First-principles data

- Ge2BiSbS2Te3 (Cm): DFT-HSE06 theoretical bandgap energy 0.74 eV
- intermetallic Sr4Ca3Au2(010) surface (C2/m), 8.3 Å film: r2SCAN+D4 theoretical bandgap energy 0.00 eV
- HfSn2SiO8(010) surface (Immm), 9.8 Å film: DFT-HSE06 theoretical bandgap energy 2.66 eV
- ordered Cd0.8Hg0.2Se(100) surface (I-4m2), 8.6 Å film: DFT-PBEsol theoretical bandgap energy 1.11 eV